DFT results

TiVS4, freestanding sheet by HSEsol (remark: doubtful: this k-mesh is coarse for a metal) => workfunction 6.00 eV
ordered FeS0.5Se0.5, freestanding sheet, +1.5% uniaxial strain along a shortest lattice vector by DFT (PBEsol) (remark: doubtful: the k-mesh, or the interpolation on it, may be too coarse) => workfunction 4.53 eV
TaMoTe4, freestanding sheet by r2SCAN meta-GGA => workfunction 5.06 eV
Mo3ReS8, freestanding sheet, +1% biaxial strain in its plane by DFT (PBE) => workfunction 4.29 eV
FeS, sheet by WC => workfunction 4.88 eV
NbMoSe4, sheet by DFT (PBE) => workfunction 5.49 eV
ordered VS1.5Se0.5, freestanding sheet by DFT (PBEsol) (remark: doubtful) => workfunction 5.69 eV
tantalum(IV) selenide (TaSe2), freestanding sheet, -2% biaxial strain in its plane by DFT (PBE) => workfunction 5.49 eV
iron monoselenide (FeSe), freestanding sheet, +1% uniaxial strain along a shortest lattice vector by r2SCAN meta-GGA (remark: doubtful) => workfunction 4.50 eV
ordered Hf0.5Ti0.5Se2, freestanding sheet by optB88-vdW (remark: doubtful) => workfunction 5.56 eV
zirconium(IV) telluride (ZrTe2), freestanding sheet, -0.75% biaxial strain in its plane by DFT (PBEsol) => workfunction 4.93 eV
carbon (C), freestanding sheet, -1% uniaxial strain in its plane, at right angles to a shortest lattice vector by HSE06 hybrid DFT (remark: doubtful) => workfunction 4.25 eV